DFT results

At the HSE06-D3(BJ)//r²SCAN+rVV10 level, the reaction NH2* + H* → NH3(g) (recombinative desorption) at an adatom and the nearest rest atom (N-H and Al-NH2) on otherwise H-covered AlN(0001)-2×2 with N adatoms (1.00 nm² cell) (remark: its k-points omit Γ, so the gap may be too wide) shows a slab LUMO energy relative to vacuum after the reaction step (any gaseous product removed) of -2.48 eV.
At the PBE0-D3(BJ)//ωB97X-D3(BJ) level, the gas-phase dissociative ionization e⁻ + SbHCl2 → SbCl2⁺ + H + 2 e⁻ (remark: not checked against measurements) shows a thermochemical onset at 0 K of 10.82 eV.
At the transition-state theory on r²SCAN+rVV10 level, Mo(CO)6 adsorbed on a full inhibitor layer of pyridine (bound by pyridine → C5H4N* + ½ H2; 4.7 per nm²), less one molecule per cell, on clean W(110) (supercell area of 1.48 nm²) (remark: not checked against measurements; with estimated vibrations) shows an Arrhenius activation energy of molecular desorption at 250 °C of 0.79 eV, a log10 of the prefactor of molecular desorption in s⁻¹ at 250 °C of 16.4, a log10(k_des/s⁻¹) for molecular desorption at 150 °C of 7.0, a log10(k_des/s⁻¹) for molecular desorption at 250 °C of 8.8 and a log10(k_des/s⁻¹) for molecular desorption at 350 °C of 10.0.
At the PW6B95-D3(BJ)//ωB97X-D3(BJ) level, the encounter complex of PtCl2(CO) and CH3CH2I en route to the oxidative-addition product Pt(C2H5)Cl2I(CO) in the gas phase (singlet state) (remark: not checked against measurements) shows a ΔH(298 K) relative to separated reactants of -128.1 kJ/mol.
At the r²SCAN-D4//ωB97X-D3(BJ) level, the gas-phase dissociation Ru(cod)(CO) → Ru(CO) + cod (cod: 1,5-cyclooctadiene) (remark: not checked against measurements) shows a bond dissociation energy D_0 of 2.92 eV.
According to optB88-vdW//rev-vdW-DF2, CH2CH(ads) on Rh(211) (remark: the same calculation in rev-vdW-DF2 missed its lab check) has an energy of formation from CH4(g) and H2(g) of 1.29 eV.
According to HSE06 on r²SCAN geometries, an In atom (bonded to 5 O; to 4 O without the defect; 2.72 Å from the defect) at interstitial H (charge +1; as a hydroxyl; nearest metals Ga at 2.5 Å, Zn at 2.6 Å, Zn at 2.7 Å, In at 2.7 Å and Zn at 3.1 Å) in non-crystalline InGaZnO4 (remark: such values missed their lab check, which had only other elements; a learned potential made the glass) has a nuclear quadrupole interaction constant C_Q(¹¹⁵In) of -400 MHz.
According to DFT (LDA), wurtzite AlN doped with 8.33% In on the cation sites ((0001) layer biaxially strained by +1%, one quasi-random Al44In4N48 structure, one polar domain) (remark: not checked against measurements) has a second-order elastic constant C11 of 359 GPa, a second-order elastic constant C12 of 127 GPa, a second-order elastic constant C13 of 109 GPa, a second-order elastic constant C33 of 334 GPa and a second-order elastic constant C44 of 110 GPa.
At the r²SCAN+rVV10//rev-vdW-DF2 level, the reaction cyclo[CH2CH2CH2CHCH]* → cyclo[CH2CH2CHCHCH]* + H* on Ru(10-15) (remark: the same calculation in rev-vdW-DF2 missed its lab check) shows an ETS − EIS, with the adsorbed reactant as initial state of 0.19 eV and a saddle-point energy with respect to the gaseous reactant of -2.10 eV.
According to DFT-HSE06, H interstitial in amorphous In-Ga-Zn-O (In:Ga:Zn = 4:1:1) (site mean) (remark: a learned potential made the glass; not checked against measurements) has an Ea,min (single proton hop to another O, q = +1) of 0.57 eV.
According to rev-vdW-DF2 on r²SCAN+rVV10 geometries, one Cr atom on a free-standing trigonal-prismatic (1H) WS2 monolayer missing two adjacent S atoms from its upper face (remark: the same calculation in r2SCAN+rVV10 missed its lab check) has a −ΔE_ads at the most stable site, relative to the free atom of 2.81 eV, a relative energy of the permeation transition state (reference: isolated atom) of 0.04 eV, a ΔE_min (ref. adatom on pristine sheet) of -1.74 eV and an energy difference between the penetration transition state and an adatom on the pristine sheet, positive if the transition state is higher of 1.12 eV.
According to DD-PBE0 on HSE06 geometries, an yttrium-site vacancy in cubic yttrium oxide (Ia-3) (charge +2, spin 3/2, on the Y site with 6 O at a mean 2.28 Å, about C2 symmetry, nucleus: Y with 6 O at 2.22 to 2.32 Å, 2.29 Å from the atom with the most spin, mean of 2 alike) (remark: the state is in doubt; the ground state is unsure; the isotropic part lacks core polarization) has a ⁸⁹Y Fermi contact coupling a_iso of 2.20 MHz and an Y-89 axial HFCC b (A∥ = a_iso + 2b) of 0.09 MHz.
At the r²SCAN+rVV10 level, the reaction Si-O + NH3 → Si-NH2 + H-O of one molecule with one Si-O bond in OH-containing amorphous SiO2 (OH/Si molar ratio 1/6, cell composition Si36O75H6) (at the top of the reaction barrier for one typical 1.62 Å bond, first shell of attacked Si: 4 O, of departing O: 2 Si, starting angle at O 137°) (remark: the glass is a bond-switching model) shows a wavenumber of the imaginary mode with the remaining glass immobilised of 102 1/cm, a Si(attacked)–O(leaving) distance of 2.45 Å, a distance from the molecule-derived N to the attacked Si site of 1.80 Å, a d(N_molecule–H_transferred) of 1.06 Å and a leaving O–transferred H separation of 1.65 Å.
At the RPBE//rev-vdW-DF2 level, NH3* on Ni/Si-terminated NiSi(111) (remark: the same calculation in rev-vdW-DF2 missed its lab check) shows an energy of adsorption (negative = exothermic) of -0.72 eV.
According to r²SCAN-D4//ωB97X-D3(BJ), gaseous SiH2(OtBu) (name: (tert-butoxo)dihydridosilicon) (remark: not checked against measurements) has a vertical ionization energy of 7.77 eV, an IE_ad of 6.78 eV, a vertical electron affinity of 0.35 eV, an adiabatic electron affinity (EA_a) of 1.08 eV and a first VDE of the corresponding monoanion of 1.75 eV.
At the transition-state theory on r²SCAN+rVV10 level, MoCl5 adsorbed on a full inhibitor layer of aniline (bound by aniline → C6H6N* + H*; 1.4 per nm²) on dried non-crystalline SiO2 featuring exposed, strained Si sites and free OH groups at an areal density of 1.4 nm⁻² (1.45 nm² supercell, gas pressure 10 Pa) (remark: not checked against measurements; one patch of a glass that a learned potential made; the slab has a lower form; with estimated vibrations) shows a log10 of the equilibrium fractional coverage by the intact molecule at 400 °C, ignoring reactions of -5.7.